Ru5 Ta2 V1 (#55), neutral antisite Ta on the vanadium sublattice (Ta_V), 32-site supercell, all Δμ = 0 relative to the elemental phases by DFT-PBEsol -> defect formation enthalpy ΔHf -0.05 eV
Ni5Ge2 (Cccm), neutral Ni-on-Ge antisite, 28-atom cell, Ni-rich by MACE-MPA-0 (machine-learned potential) -> defect formation enthalpy ΔHf 0.37 eV
Ca2 Cu4 Ge3 Zn1 (#115), neutral Ge vacancy defect (Vac_Ge) (5-fold site), 30-site supercell, all Δμ = 0 relative to the elemental phases by DFT (r2SCAN) -> defect formation enthalpy ΔHf 1.87 eV
S1 Sc2 Si1 (#63), neutral Sc vacancy defect (Vac_Sc) (7-fold site), 32-site supercell, all Δμ = 0 relative to the elemental phases by DFT-PBEsol -> defect formation enthalpy ΔHf 2.94 eV
Cu1 Pt1 (#141), neutral Pt vacancy defect (Vac_Pt), Pt-rich limit, 32-atom supercell by optB88-vdW (remark: doubtful: it includes the strain energy of another functional's geometry) -> defect formation enthalpy ΔHf 0.94 eV
In5Ga3P6Sb2 (Fmm2), neutral In vacancy (next to 4 P), 32-atom cell, from the pure elements by PET-OMat-S+D3(BJ) (machine-learned potential) -> defect formation enthalpy ΔHf 3.67 eV
Ca1 Cu6 Pd6 (#12), neutral Cu vacancy defect (Vac_Cu) (site 2 of 2), 26-site supercell, all Δμ = 0 relative to the elemental phases by SevenNet-l3i5 (machine-learned potential) -> defect formation enthalpy ΔHf 1.16 eV
C1 O2 Ti6 (#58), neutral C vacancy defect (Vac_C), 36-site supercell, all Δμ = 0 relative to the elemental phases by DFT (r2SCAN) -> defect formation enthalpy ΔHf 2.08 eV
Fe3 Ru1 Ta2 (#194), neutral Fe vacancy defect (Vac_Fe), 36-site supercell, all Δμ = 0 relative to the elemental phases by DFT-PBEsol (remark: doubtful) -> defect formation enthalpy ΔHf 2.20 eV
Ba4 Cu3 O6 Se1 (#229), neutral Cu vacancy defect (Vac_Cu), 28-site supercell, all Δμ = 0 relative to the elemental phases by r²SCAN-L (remark: doubtful: it includes the strain energy of another functional's geometry) -> defect formation enthalpy ΔHf 1.56 eV
Cd4 Hg1 Te6 Zn1 (#8), neutral antisite Zn on the Cd sublattice (Zn_Cd) (site 2 of 4), 36-site supercell, all Δμ = 0 relative to the elemental phases by BLYP (remark: doubtful: it includes the strain energy of another functional's geometry) -> defect formation enthalpy ΔHf -0.27 eV
As2 Ba5 (#2), neutral As vacancy defect (Vac_As), As-rich limit, 28-atom supercell by DFT (r2SCAN) -> defect formation enthalpy ΔHf 3.63 eV